the Ir(001)/LiNbO3(11−20) interface was studied in r2SCAN+rVV10, where its interfacial distance equals 1.51 Å.
Within r2SCAN+rVV10, the W(110)/BeAl2O4(100) interface is found to have an interfacial distance of 2.10 Å.
Within r2SCAN+rVV10, Nb(110) on MgF2(110) (rutile structure) is found to have an interfacial distance of 2.13 Å.